Simulation summary

CdAlMg₆Ca₈ [Cmmm] by SevenNet-l3i5 (machine-learned potential) -> average volume per atom 29.9 Å^3/atom
GeSSe [Ima2], lattice parameters set to SiSSe values by PBEsol+D3 -> calculated bandgap 0.56 eV
Ag₃K₂CsC₆ [C2/m] by r²SCAN -> calculated minimum direct energy gap 2.840 eV
C2H4O2SSe [Pc], -1% uniaxial strain along [010] by DD-PBE0 -> calculated bandgap 6.00 eV
CuBaPS₄ [I-4], +1.5% (001) biaxial strain by r²SCAN -> calculated bandgap 2.35 eV
TaBiSr₂O₆ [Fm-3m] by MS0 -> electron effective mass 0.57 m0
C₂₄H₂₂N₂O₄ [P-1], 1.5 GPa by r2SCAN+D3(BJ) (remark: doubtful: two programs disagree under rVV10) -> electron effective mass 1.47 m0
Pb₄CdSe₅ [I4/mmm], lattice parameters set to CdSn₄Se₅ values by HSE06 -> calculated bandgap 0.60 eV
C49 ZrSi₂, +2.25% uniaxial deformation along [100] by LDA (remark: doubtful: the k-mesh, or the interpolation on it, may be too coarse) -> DOS within ~0.2 eV of EF 0.280 states/eV per atom
Cu₃Pd₂Ni₂Co [P4mm] by PET-OMat-S (machine-learned potential) -> lowest optical phonon frequency at Γ (imaginary shown as negative) 117.4 1/cm
Zn3HgSe4 [Cm] by r2SCAN+D4 (remark: doubtful: it includes the strain energy of another functional's geometry) -> heat of formation -0.66 eV atom⁻¹
TaRu2Ni3Al4 [P4mm] by SevenNet-0 (machine-learned potential) -> K0 194 GPa